| crystal | symmetry | system | method | remark | result |
|---|---|---|---|---|---|
| corundum (Al$_{2}$O$_{3}$) | - | Hf–Ga complex ($\mathrm{Hf_{Al}}$–$\mathrm{Ga_{Al}}$), charge 0, spin 1/2, about C3 symmetry, nucleus: O with 3 Al at 1.85 to 2.00 Å and 1 Ga at 1.87 Å, 1.87 Å from the atom with the most spin, mean of 3 alike | HSE06 | this charge is never the stable one | isotropic ¹⁷O hyperfine coupling a -35.0 MHz; axial ¹⁷O hyperfine coupling b (A∥ = a + 2b) -4.57 MHz; quadrupole coupling eQVzz/h of ¹⁷O 2.63 MHz; field-gradient asymmetry η 0.68; net spin on the atom (in its Voronoi cell) 0.027 electrons; net s spin on the atom (in its PAW sphere) 0.004 electrons |
| amorphous Ga-Zn-O with Ga:Zn = 1:2 | - | O atom (bonded to 1 Ga and 3 Zn; 3.38 Å from the defect) at an O vacancy (charge 0; the missing O was bonded to 1 Ga and 3 Zn; nearest metals Zn at 1.6 Å, Zn at 1.7 Å, Ga at 1.8 Å, Zn at 2.3 Å and Zn at 3.5 Å) | r²SCAN | not checked against measurements; a learned potential made the glass; with the core hole its sign may differ | initial-state O 1s binding-energy shift (relative to its element's mean in the defect-free film) 0.04 eV; initial-state O 1s binding-energy shift (relative to the same atom without the defect) -0.05 eV |
| the reaction NiCl2* + H* → NiCl* + HCl* on Ni/Si-terminated NiSi(010) (axes b < a < c) | - | - | RPBE//rev-vdW-DF2 | the surface itself rearranges | activation barrier from the separately adsorbed reactants 1.11 eV |
| H-terminated Si(110) (apart from the reaction site) | - | band of the symmetric C-H stretch of CH3 bonded to Si (mixed with the symmetric C-H stretch of CH3 bonded to Ga; one mode per cell) at the reacting site after the step Ga(CH3)3(g) → Ga(CH3)2* + CH3* (at two bonded surface atoms (bare Si and bare Si)), 1.3 nm² per periodic cell | rev-vdW-DF2 | the product may have lower forms | harmonic wavenumber 2926 cm-1 |
| transition state in the aqueous oxidation of the Si-Sb bond of SiH2(OH)-SbH2 (a cluster model of antimony-doped silicon) by peracetic acid with HF | - | 3 further explicit waters, etchant at 1 mol/L, its parts already together, one-step oxidation; at this point: Si-O forms, Sb-O forms, Si-Sb breaks, O-O breaks and 5 H transfers | B3LYP-D4/C-PCM | - | Si-Sb distance (bond to the leaving group) 2.622 Å; magnitude of the imaginary frequency 489 cm-1; Si-O distance (forming bond) 2.104 Å; angle between the forming bond and the bond to the leaving group 82 degrees |
| amorphous In-Ga-O with In:Ga = 2:1 | - | O atom (bonded to 3 In and 1 Ga at 1.90 to 2.65 Å), quenched sample no. 8, free of defects | HSE06 on r2SCAN geometries | such values missed their lab check; a learned potential made the glass; the sign means little, as η is near 1 | quadrupole coupling C_Q of ¹⁷O 2.49 MHz |
| Ru$_{2}$Al$_{3}$ | I4/mmm, #139 | Cu diffusion via vacancies, replacing aluminum, with an aluminum-site vacancy as its partner | r²SCAN | - | Bader charge of Cu (in the lowest state) -0.62 e; magnetic moment of Cu (in the lowest state) 0.02 μB; relaxation volume (in the lowest state) -9.1 Å³; shortest Cu-Al distance (in the lowest state) 2.52 Å; shortest Cu-Ru distance (in the lowest state) 2.57 Å |
| GaAlSb$_{2}$ | P-4m2, #115 | substitutional Zn impurity at the Ga site, alloy with ordered site occupancies | HSE06 | not checked against measurements | highest stable charge 0.00 e; lowest stable charge -1 e |